Computed values

We ran rev-vdW-DF2 on ethanethiol inhibitor adsorbed on uncovered Ni(100) (intact molecule, surface coverage 1.04 nm^-2) (remark: at best metastable, as a reacted form is lower in r2SCAN+rVV10) and found that its shortest bond from adsorbate S to surface Ni is 2.14 Å.

We ran PBEsol on r²SCAN geometries on interstitial La in amorphous In₂O₃ (defect charge +3, ensemble average over cells) (remark: not checked against measurements; a learned potential made the glass; a lower path may be missing) and found that its barrier to migrate 10 Å from its lowest site is 3.70 eV.

When a vanadium dopant on a Ta site in Ta₄N₃ (I4/mmm, #139) (rocksalt superstructure with ordered vacancies, minimum over the inequivalent sites) is calculated with optB86b-vdW on r²SCAN geometries, the magnetic moment of V is 0 μB.

When a Cl atom (bonded to Hf, and to Si of the surface; Cl-Hf 2.65 Å, Cl-surface Si 2.21 Å) of intact adsorbed HfCp2Cl2 on dehydrated amorphous SiO₂ surface exposing strained silicon atoms and bearing 1.4 free OH groups per square nanometer (θ = 0.69 nm⁻²) is calculated with PBEsol ΔSCF on r²SCAN+rVV10 geometries (remark: not checked against measurements; one small patch, and a learned potential made the glass; the surface is metastable, as it has a lower form), the core-level Cl 2p3/2 binding-energy shift (relative to Cl bonded to Hf in gaseous HfCp2Cl2) is 1.70 eV.

When a Mo interstitial defect in Al₂SbAs (P4̄m2, #115) (ordered alloy) is calculated with r²SCAN+rVV10 with HSE06 band edges (remark: a lower state may be missing; a further charge may be stable), the lowest stable charge is 0.00 e.

We ran r2SCAN meta-GGA on an O atom (bonded to 1 In, 1 Ga and 1 Zn; 3.74 Å from the defect) at an O vacancy (charge +2; the missing O was bonded to 2 Ga and 1 Zn; nearest metals Zn at 2.6 Å, Ga at 2.9 Å, Ga at 3.0 Å, Zn at 3.1 Å and Zn at 3.2 Å) in amorphous phase of In-Ga-Zn-O with 1:1:2 cation stoichiometry (remark: not checked against measurements; a learned potential made the glass; includes a lasting rearrangement of the glass; without the cell's charged background, about 0.2 eV higher per unit of positive charge; with the core hole its sign may differ) and found that its initial-state O 1s binding-energy shift (relative to its element's mean in the defect-free film) is 0.10 eV and its initial-state O 1s binding-energy shift (relative to the same atom without the defect) is 0.36 eV.

When an orthorhombic (Pca2_1) ZrO₂(001) ferroelectric capacitor with W(110) electrodes at zero bias (ferroelectric thickness 10 cation layers, mismatch strain applied to the bcc W metal, abrupt junctions, one domain, P referred to centrosymmetric cubic fluorite) is calculated with RPBE on r²SCAN+rVV10 geometries (remark: the same calculation in HSE06 missed its lab check), the electron barrier (interface that the polarization points away from) is 1.41 eV, the electron barrier (interface that the polarization points toward) is 1.69 eV, the hole barrier (interface that the polarization points away from) is 2.53 eV and the hole barrier (interface that the polarization points toward) is 2.25 eV.

When one adsorbed P atom on an Ag(100) substrate is calculated with RPBE (remark: not checked against measurements), the adsorption energy from the free atom (negative if bound) is -3.069 eV.

We ran rev-vdW-DF2 on the reaction Mo((CH₃)₃CN)2(N(CH₃)₂)2* → Mo((CH₃)₃CN)(N(CH₃)₂)2* + (CH₃)₃CN* on Mo(321) precovered with 5.4 CO per nm² (in-plane cell area 1.67 nm²) (remark: this method missed its lab check on clean surfaces' barriers; the barrier may be far too high, as the path may not begin at the reactant's lowest pose; the layer rearranges into a higher form than its reference, and a lower one may exist; the clean surface's value is doubtful) and found that its energy of the transition state less that on the clean surface, both relative to the gas is 1.73 eV.

We ran r2SCAN meta-GGA on an O atom (bonded to 2 In and 1 Ga; 3.86 Å from the defect) at an O vacancy holding one H (charge -1; as H on metal; the missing O was bonded to 3 In and 1 Ga; nearest metals Ga at 1.7 Å, In at 2.0 Å, In at 2.4 Å, In at 2.7 Å and In at 2.9 Å) in amorphous In-Ga-O with In:Ga = 1:1 (remark: not checked against measurements; a learned potential made the glass; the structure isn't a minimum in HSE06; it may ionize in a larger cell; metals trap two of the electrons, and in HSE06 such forms are almost never as stable as charge +1; without the cell's charged background, about 0.2 eV higher per unit of positive charge; with the core hole its sign may differ) and found that its initial-state O 1s binding-energy shift (relative to its element's mean in the defect-free film) is -0.13 eV and its initial-state O 1s binding-energy shift (relative to the same atom without the defect) is 0.27 eV.

When a B atom (in BCl2; bonded to 2 Cl, and to 2 O of the surface) of reacted BCl3 (split into BCl2 (on Ga and O) and Cl (on Ga)) on clean β-Ga₂O₃(010) surface (θ = 0.73 nm⁻²) is calculated with PBEsol ΔSCF on r²SCAN+rVV10 geometries (remark: its lab check passed, but had no case like this; the surface is metastable, as it has a lower form; other products may be lower), the core-level B 1s binding energy (from the vacuum level of the adsorbate-free surface, calibrated to one measured line) is 199.27 eV.

When an O vacancy in an W(110)-electrode stack of amorphous Al₂O₃ holding 6.2 more O per nm² (in a-Al₂O₃, 5.7 Å from the outermost atomic plane of the electrode at interface 2, coordinated by 3 Al, 8.8×10¹³ cm⁻²) is calculated with r2SCAN meta-GGA (remark: one site in one model), the charge state at the electrode's Fermi level is 0.00 e, the number of Bader electrons that the electrode gains from the defect is 0.01 and the shortest distance across the vacancy, Al-Al is 2.88 Å.

We ran r²SCAN+rVV10 on the reaction ZrI2* + F* + SiI4(g) → ZrI3* + SiFI3(g) at the added Zr atom (originally bonded to 6 F) on β-ZrF₄(100) plus one ZrF₄ formula unit (surface area of 1.54 nm² per cell) (remark: not checked against measurements) and found that its reaction energy of the ligand's uptake is -0.17 eV.

We ran RPBE//rev-vdW-DF2 on the reaction Rh(acac)(cod)* → Rh(cyclo[CH2CH2CHCHCH2CHCHCH])(acac)* + H* on Rh(111) precovered with 5.7 CO per nm² (1.57 nm² cell, acac: acetylacetonate, cod: 1,5-cyclooctadiene) and found that its energy of the transition state less that on the clean surface, both relative to the gas is 0.78 eV.

When the reaction Co(tmeda)Cl2* → Co(CH3N(CH2)CH2CH2N(CH3)CH3)Cl2* + H* on Si-terminated CoSi2(111) precovered with 2.7 N(CH3)2 per nm² (1.49 nm² cell, tmeda: tetramethylethylenediamine) is calculated with optB88-vdW//rev-vdW-DF2 (remark: the same calculation in rev-vdW-DF2 missed its lab check on clean surfaces' barriers; further bonds break past the saddle), the energy of the transition state relative to the gas-phase reactant is 0.10 eV.

When a Pt dopant on a Zn site in wurtzite zinc monoxide (P6₃mc, #186) (charge 0, 2 unpaired electrons, off-site Pt relaxation, defect density 1×10^20 cm^-3) is calculated with HSE06 (partly with r²SCAN force constants) + T-matrix and Boltzmann transport (remark: the same calculation in r2SCAN missed its lab check; leaves out scattering by the defect's spin or reorientation; the longest shear waves are probably too slow), the mean phonon-defect scattering rate (0.5 THz) is 0.38 ns⁻¹ and the mean phonon-defect scattering rate (1 THz) is 180 ns⁻¹.